Computed values

Task: estimate the PBEsol result for the (010) surface of K4ThO4 (C2/m) (7.5 Å film).
Answer: calculated electronic band gap 1.3 eV

Task: estimate the r2SCAN+rVV10 result for Mg replacing Lu in La₂YLuO₆ (P2₁/c, no. 14) (site fraction 1/4).
Answer: M_tot per cell 0.954 μB and maximum local spin moment 0.079 μB

Task: estimate the revTPSS result for an YBO₂Se(100) slab (Cmc2₁, no. 36) (11.2 Å thin film).
Answer: IP 5.2 eV

Q: What does rMGGAC give for A7 Sb (remark: doubtful)?
A: The density of states N(E) averaged over approximately EF ± 0.4 eV is 0.122 states/eV per atom.

Task: estimate the r2SCAN result for Cu3Au-type MnPd₃.
Answer: total magnetic moment per atom 1.3 Bohr magnetons per atom

Task: estimate the HSE12 result for a thin (100)-oriented layer of YCo₂BGe (≈7-Å-thick layer with the outermost Co substituted by Ni, indices in the ordered crystal's lattice basis).
Answer: calculated electronic band gap 0.0 eV

Task: estimate the SG4 result for the (11-20) surface of Li2SrSe2 (P-3m1) (6.4 Å film).
Answer: IP 4.6 eV

Q: What does PBEsol+DMFT give for Fe replacing Mn in YMnCo₄ (F4̄3m, no. 216) (site fraction 1/4)?
A: The largest lasting magnetic moment of any d shell in the paramagnetic regime is 3.848 μB and the maximum short-time (τ = 0) d-shell moment is 3.949 μB.

Task: estimate the HSE06 result for a (101) film of CoIn2 (about 8 Å thick) (remark: doubtful: the cells may be in different spin or electronic states, so their differences needn't come from the stated change).
Answer: density of states N(E) averaged over approximately EF ± 0.2 eV 0.540 states/eV per atom

Task: estimate the PBEsol result for an AgCu₂Al(100) slab (Pmmn, no. 59) (4.3 Å thin film).
Answer: surface energy 1.3 J/m²

Task: estimate the r2SCAN result for a Hf₄ZnAlN₂(112̄0) slab (P6̄m2, no. 187) (6.4 Å thin film).
Answer: surface energy 2.0 J/m²

Q: What does HISS give for a RbGdO₂(112̄0) slab (R3̄m, no. 166) (5.3 Å thin film)?
A: The total magnetic moment per atom is 1.8 Bohr magnetons per atom.

Task: estimate the PBEsol result for ordered Ba₀.₅Ca₀.₅F (R3̄m, no. 166).
Answer: average volume per atom 26 Å³ per atom

In experiments on SiSe2 (phase not stated), the band gap is 2.4 eV.
Task: estimate the DD-r2SCANH result for SiSe₂ (P2₁/c, no. 14).
Answer: calculated width of the largest electronic gap close to EF 3.774 eV and calculated E_gap (HOMO-LUMO) 3.774 eV

Task: estimate the HSE06 result for Rh replacing Pd in LaPd₂F₈ (C2/m, no. 12) (site fraction 1/6) (remark: doubtful: the cells may be in different spin or electronic states, so their differences needn't come from the stated change).
Answer: energy of substitution -2.4 eV

Task: estimate the HSE06 result for Hf₅C₃Sn₂ (P1̄, no. 2).
Answer: density of states N(E) averaged over approximately EF ± 0.4 eV 0.226 states/eV per atom

Q: What does PBEsol give for Ni₆AuAg₃InSn (P3m1, no. 156)?
A: The density of states N(E) averaged over approximately EF ± 0.4 eV is 1.035 states/eV per atom, the polycrystalline shear modulus in the Voigt-Reuss-Hill approximation is 44.45 GPa, the polycrystalline Young's modulus (Hill) is 119.8 GPa, the single-crystal elastic constant C11 is 191.6 GPa, the single-crystal elastic constant C12 is 101.3 GPa and the single-crystal elastic constant C13 is 92.27 GPa.

Q: What does r2SCAN give for Hg replacing Ga (5-fold site) in La₂ZnGa₃Al₄ (P4̄m2, no. 115) (site fraction 1/12)?
A: The density of states N(E) averaged over approximately EF ± 0.4 eV is 0.361 states/eV per atom.

Task: estimate the HSE06 result for a PdNiSn₄(101) slab (P4/mmm, no. 123) (3.7 Å thin film).
Answer: calculated electronic band gap 0.0 eV

Q: What does HSE06 give for a Mg₄IrCu₂(0001) slab (R3̄m, no. 166) (21.1 Å thin film)?
A: The density of states N(E) averaged over approximately EF ± 0.2 eV is 0.425 states/eV per atom.

Task: estimate the r2SCAN result for KMnCl₃ (P4/mbm, no. 127) (remark: not the ground state).
Answer: compression modulus 37 GPa

Task: estimate the PBEsol result for a neutral Mg vacancy (13-fold site) in Mg4Au2Zn (R-3m) (28-atom cell, from the pure elements).
Answer: defect formation energy 1.3 eV

Task: estimate the HSE06 result for Co replacing W in CaWO₄ (C2/c, no. 15) (site fraction 1/4).
Answer: calculated width of the largest electronic gap close to EF 2.159 eV, calculated E_gap (HOMO-LUMO) 2.159 eV, M_tot per cell 3 μB and maximum local spin moment 1.864 μB

Task: estimate the PBEsol result for F replacing O in fluorite PuO₂ (site fraction 1/16) (remark: doubtful).
Answer: density of states N(E) averaged over approximately EF ± 0.4 eV 1.187 states/eV per atom and near-EF spin polarization 100 %

Task: estimate the r2SCAN result for P substituting for O (next to 6 Ba) in Ba3NiO4 (R-3c) (1 in 16).
Answer: unit-cell parameter a 8.046 Å, unit-cell parameter c 16.56 Å, avg. dopant–NN distance (6 neighbors) 3.014 Å and per-atom volume change ΔV/V0 4.963 %

Q: What does LDA give for a MgLaSn(100) slab (P4/nmm, no. 129) (18.4 Å thin film)?
A: The E_vac − EF is 3.6 eV.

Q: What does PBEsol give for a LiCaAs(001) slab (Pnma, no. 62) (7.8 Å thin film)?
A: The calculated lowest direct band-gap energy E_dir is 0.766 eV.

Task: estimate the HISS result for a Ti₄Ru₅Sn(110) slab (P4/mmm, no. 123) (8.7 Å thin film).
Answer: density of states N(E) averaged over approximately EF ± 0.2 eV 0.446 states/eV per atom

Task: estimate the PBEsol result for the (001) surface of NiV2O6 (C2/c) (5.3 Å film).
Answer: IP 7.4 eV

Task: estimate the PBEsol result for Cs₄In₂SeCl₉ (Cm, no. 8) (closely spaced impurity pair).
Answer: binding energy Eb of the defect pair (negative for attraction) -2.351 eV

Q: What does LDA give for a two-dimensional crystal of Sn₂ZnO₃ (Pmmn, no. 59) (2-layer-thick film)?
A: The E_vac − E_CBM is 3.3 eV.

Q: What does MACE-MPA-0 (machine-learned potential) give for a Cd₂SnO₄(110) slab (C2/m, no. 12) (12.5 Å thin film) (remark: doubtful: the cells may differ in a second way, such as a distortion that only some of them made, so their differences needn't come from the stated change)?
A: The surface energy is 0.4 J/m².